Calculated properties

Q: What does rev-vdW-DF2//r2SCAN+rVV10 give for the reaction Zr(CF3COO)* + 3 F* → Zr vacancy + ZrF3(CF3COO)(g) at a top Zr atom (originally bonded to 6 F; already out on the surface, 6.4 Å from its lattice site) on fluorinated (-111) facet of m-ZrO2 carrying 18.0 F per square nanometre (rebuilt surface, 1.33 nm² simulation cell) (remark: not checked against measurements; a state may be metastable; the surface has many rebuilt forms, and lower ones may exist; the surface is metastable, as it has a lower form)?
A: The desorption energy of the etching product is 2.47 eV.

Task: estimate the LDA on r2SCAN+rVV10 geometries result for a short-circuited metal-insulator-metal stack of Pt(110), monoclinic P21/c HfO2(001) and Pt(110) (d = 8 cation planes, strain-clamped to the polar phase, the 2-fold a axis along the polar phase's long axis, fcc Pt coherently strained to it, sharp single-domain model) (remark: the same calculation in HSE06 missed its lab check; the electrode is strained by up to 6.2%; an electrode reconstructed).
Answer: conduction band offset from the electrode Fermi level, mean of both interfaces 1.85 eV and (Φp,top + Φp,bottom)/2 2.11 eV

Task: estimate the DFT-r2SCAN result for a Ga atom (bonded to 4 O at 1.80 to 1.90 Å) in amorphous In-Ga-Zn oxide (In:Ga:Zn = 2:1:2) (defect-free, quenched sample 5) (remark: such values missed their lab check; a learned potential made the glass).
Answer: ⁷¹Ga C_Q -18.4 MHz and electric-field-gradient (EFG) asymmetry η 0.85

Q: What does PBEsol + harmonic transition-state theory on rescaled r2SCAN geometries and vibrations give for F_i migration in niobium subnitride in P-31m (transport along [001], the axis of lowest mobility) (remark: not checked against measurements; the barrier for three-dimensional diffusion is at rougher settings; one hop wasn't confirmed by a DFT saddle, so a barrier may be higher)?
A: The log10 diffusivity (m²/s, T = 100 °C) is -24.9, the log10 diffusivity (m²/s, T = 400 °C) is -16.8, the log10 diffusivity (m²/s, T = 800 °C) is -13.0, the diffusion Ea (local Arrhenius slope, 400 °C) is 1.34 eV and the base-10 logarithm of the Arrhenius prefactor for diffusion in m²/s at 400 °C is -6.7.

Task: estimate the r2SCAN+rVV10 result for one B atom on free-standing monolayer H-phase WS2 with the closest cross-face pair of S vacancies (in the landing configuration).
Answer: calculated gap between the highest occupied and lowest unoccupied states at Γ for a sheet supercell of 79 atoms 0.40 eV

Q: What does DFT-HSE06 give for an O atom (bonded to 1 Ge at 1.65 Å; 0.0 Å from the defect's centre; 5.1 Å into the amorphous GeO2 from the interface) at an O dangling bond (backed by one Ge) (charge -1; 5.1 Å into the amorphous GeO2 from the interface) in a stack of GeO2/Ge(001) (remark: one small model of the interface)?
A: The IAO partial charge on O in the ground state is -0.94 e.

Q: What does DFT-PBEsol give for the band of the symmetric N-C stretch of CH3 bonded to N (3 modes per cell) at the reacting site after the step N-H* + Hf(NMe2)4 → N-Hf(NMe2)3* + HNMe2 on (0001)-oriented β-Si3N4 with 6.0 NH2 and 6.0 NH surface species per nm² (supercell cross-section 1.5 nm²) (remark: such values missed their lab check in r2SCAN+rVV10; the product may have lower forms)?
A: The intensity-weighted band centre (harmonic) is 966 cm⁻¹.

Q: What does ωB97M-V/C-PCM//B3LYP-D4 give for the aqueous cleavage of the Si-O bond of SiF3-OAl(OH)3⁻ (a cluster model of a silicate of Al) by HF with H3O⁺ (3 further explicit waters, etchant at 1 mol/L, its parts already together, associative path) (remark: this method missed its lab check; includes the metal's uptake of water; the metal may hold too few waters; forms with a further bridge, which can be much lower, were left out)?
A: The ΔG(INT3, adduct) vs. separated reactants at 25 °C is -61.5 kJ/mol, the ΔG for forming the fourth intermediate, an adduct, from the isolated reactants at 25 °C is -80.2 kJ/mol, the free-energy difference at 25 °C (fifth transition state, with Si–O cleavage, minus separated reactants) is -40.7 kJ/mol and the ΔG of the product complex vs. separated reactants (25 °C) is -40.5 kJ/mol.

Task: estimate the PBEsol + Kubo-Greenwood result for amorphous solid Rh65Ta35 (melt-quench model, fixed atomic positions) (remark: the same calculation in r2SCAN missed its lab check on glasses; a learned potential made the glass).
Answer: residual resistivity 166 μΩ cm

Task: estimate the PBEsol on HSE06 geometries result for an O vacancy (charge 0; 3.6 Å into the amorphous Al2O3 from the interface at the Ga face (0001) of Al0.25Ga0.75N; nearest its centre are Al at 1.6 Å, Al at 1.7 Å and Al at 2.1 Å) in a stack of Al2O3 film on the Al0.25Ga0.75N(0001) substrate (remark: atoms' shifts narrowly missed their lab check; one small model of the interface; the glass has partly ordered).
Answer: initial-state shift in the 2p binding energy of one aluminum atom caused by the defect centered 1.6 Å away -0.09 eV, initial-state shift in the 2p binding energy of one aluminum atom caused by the defect centered 1.7 Å away 0.18 eV, initial-state shift in the 2p binding energy of one aluminum atom caused by the defect centered 2.1 Å away 0.09 eV, initial-state shift in the 1s binding energy of one oxygen atom caused by the defect centered 2.2 Å away 0.30 eV, change in O 1s binding energy on introducing the defect (initial-state model, 2-atom average at 2.6 Å from the defect centre) 0.07 eV and initial-state shift in the 2p binding energy of one aluminum atom caused by the defect centered 2.8 Å away -0.03 eV

Q: What does RPBE give for GaSb in F-43m (under a constant hydrostatic pressure of 4 GPa, in shear on (111) along [11-2], other stresses relaxed, stress and strain counted from the hydrostatic state)?
A: The Cauchy shear stress at 1.4% shear strain is 0.35 GPa, the Cauchy shear stress at 3.5% shear strain is 0.82 GPa, the Cauchy shear stress at 7% shear strain is 1.54 GPa, the Cauchy shear stress at 10.5% shear strain is 2.13 GPa, the Cauchy shear stress at 14% shear strain is 2.59 GPa and the Cauchy shear stress at 17.5% shear strain is 2.90 GPa.

Q: What does G0W0@ωB97X-D3(BJ)//ωB97X-D3(BJ) give for gaseous Si(OtBu)2 (name: bis(tert-butoxo)silicon)?
A: The vertical ionization energy from occupied level 7 (counted from the HOMO, degenerate levels as one) is 13.2 eV, the vertical ionization energy from occupied level 8 (counted from the HOMO, degenerate levels as one) is 13.5 eV, the vertical ionization energy from occupied level 9 (counted from the HOMO, degenerate levels as one) is 14.0 eV, the vertical ionization energy from occupied level 10 (counted from the HOMO, degenerate levels as one) is 14.3 eV, the vertical ionization energy from occupied level 11 (counted from the HOMO, degenerate levels as one) is 14.6 eV and the vertical ionization energy from occupied level 12 (counted from the HOMO, degenerate levels as one) is 15.5 eV.

Q: What does PBEsol ΔSCF on r2SCAN+rVV10 geometries give for an O atom (in a molecule with no bond to the surface; bonded to C; accepting an H bond from O) of intact adsorbed butanal on TMS-functionalized α-cristobalite SiO2(101) with 2.4 O-TMS and 2.4 OH per nm² (adsorbed at an areal density of 0.61/nm²) (remark: not checked against measurements; one of several forms of this termination; at best metastable, as a reacted form is lower; less sure, as electrons probably drifted into a level that the hole pulls down)?
A: The core-level O 1s binding-energy shift (relative to O bonded to C in gaseous butanal) is -0.77 eV.

Task: estimate the r2SCAN+rVV10 result for the etch step F2(g) → 2 F (together on 1 Se) (F2 breaking its F-F bond) on monolayer MoSe2 (supercell cross-section 1.51 nm²) (remark: its k-points omit Γ, so the gap may be too wide).
Answer: calculated gap between the highest occupied and lowest unoccupied levels of the thin slab before reaction, including surface states 1.66 eV and calculated bandgap of the thin slab with surface states in the adsorbed-product configuration 1.24 eV

Task: estimate the B3LYP-D4/C-PCM with no outer waters result for aqueous-phase [AsO2(H3SiO4)2]− (tetrahedral, singlet, ligand bound by 2 O, protonated at O ×6; ligand, in any protonation state: silicate).
Answer: highest harmonic frequency 3810 cm⁻¹

Q: What does ωB97M-V/SMD//B3LYP-D4 give for the intermediate in the aqueous cleavage of the Si-O bond of Si(OH)3-OPO(OH)2 (a cluster model of phosphosilicate glass) by HF2⁻ with NH4⁺ (3 further explicit waters, etchant at 1 mol/L, its parts already together, associative path; at this point: adduct)?
A: The Si(central)–O(leaving) Wiberg index is 0.49, the IAO charge on the central Si atom is 1.93 e, the leaving O atom charge (IAO) is -0.99 e and the WBI of the newly formed Si–F bond is 0.50.

Q: What does DFT-r2SCAN give for In_i in amorphous Ga2O3 (most stable site in each amorphous cell, cell-averaged) (remark: not checked against measurements; a learned potential made the glass; charge or spin leaves the guest in some cells; a charge between them is left out, as it didn't stay on the guest)?
A: The transition level ε(+3/+1) measured from the VBM is 1.91 eV.

Q: What does DFT-PBEsol give for rutile-phase TiO2 in which, per 16 formula units, V occupies 4 of the Ti sites and 1 Ti site is left empty (lowest-energy configuration found, relaxed to zero stress, space group C2, ideal rutile axes with a ≤ b, single domain at 0 K and constant strain) (remark: the same calculation in r2SCAN+rVV10 missed its lab check; functionals disagree on how polar it is; seems to include a switch that may be irreversible; the cell is polar, so this may be a frozen ferroelectric's response; undoped rutile TiO2 comes out much too soft)?
A: The effective k value along b over ±1 MV/cm is 242, the induced polarization along b at 1 MV/cm (stiffer sense) is 14.51 μC/cm², the ESD at 1 MV/cm along b (stiffer bias polarity) is 6.15 J/cm³, the ΔPb from 0 to 1 MV/cm (E ∥ b, softer sense) is 28.20 μC/cm² and the b-axis energy storage density (ESD) at 1 MV/cm in the softer sense is 6.15 J/cm³.

Task: estimate the DFT-HSE06 result for the H-decorated V_O near the interface between Al2O3 and GaN(0001) (2.7 Å deep in a-Al2O3 on Ga-face GaN (0001), interface 1) (remark: one site in one model; shallow levels aren't counted; the passivant doesn't stay bonded at the defect; includes a wider rearrangement of the stack; its depth differs with its charge).
Answer: energetically favoured charge state with EF at the top of the GaN valence band 3 e and q (EF at GaN CBM) 1 e

Q: What does DFT-r2SCAN give for Hf_La-Al_La in hexagonal lanthanum(III) oxide in P-3m1 (charge +1, C1 but nearly Cs symmetry, local vibrational mode: the 4th highest of 5) (remark: its lab check passed, but had no case like this)?
A: The ν_harm is 620 cm⁻¹.

Q: What does r2SCAN on HSE06 geometries give for Li on Al's site next to Sc on Al's site in wurtzite AlN in P63mc (charge 0, spin 1, about Cs symmetry, nucleus: N with 3 Al at 1.88 to 1.91 Å and 1 Li at 2.16 Å, with the most spin, mean of 2 alike) (remark: in a test radical the isotropic part was over 25% off the all-electron value)?
A: The ¹⁴N isotropic hyperfine coupling constant is 19.7 MHz and the dipolar hyperfine coupling T of ¹⁴N (A∥ = A_iso + 2T) is 16.0 MHz.

Q: What does RPBE give for Nb_3/θ-TaN(0001)-Ta (clean surface, Ta-terminated) (most stable cluster geometry obtained, surface reaction not included) (remark: the same calculation in r2SCAN+rVV10 missed its lab check)?
A: The energy gain per atom on clustering of isolated adatoms (positive if clustering is favorable) is 0.43 eV, the E_(N−1) + E1 − EN (adsorbed clusters and isolated adatom) is 0.44 eV, the excess energy per atom relative to the bulk metal is 0.35 eV and the per-atom atomization energy of the supported cluster, to free atoms and the bare surface is 6.04 eV.

Task: estimate the transition-state theory on r2SCAN+rVV10 result for an individual Sn atom on the (110) surface of Cu (remark: this method missed its lab check on barriers).
Answer: hop frequency per pathway in the easiest direction at 25 °C 6.2e+07 s⁻¹, hop frequency per pathway in the easiest direction at 100 °C 4.8e+08 s⁻¹, hop frequency per pathway in the easiest direction at 250 °C 5e+09 s⁻¹ and hop frequency per pathway in the easiest direction at 400 °C 1.8e+10 s⁻¹

Q: What does harmonic transition-state theory on rev-vdW-DF2 give for the reaction CO2* → CO* + O* on Si-terminated Mo3Si(110) precovered with 17.0 O per nm² (1.35 nm² cell) (remark: this method missed its lab check on clean surfaces' barriers; the layer has a lower arrangement that the search missed; the surface itself rearranges; counts from the reactant's rearranged layer; the top may be too high, as its layer is in a higher form than the reactant's; the search may have missed a lower arrangement of the layer; may include a further rebuilding of the surface)?
A: The log10 of the reactive sticking probability at 300 °C, assuming no blocking by the layer is -14.4.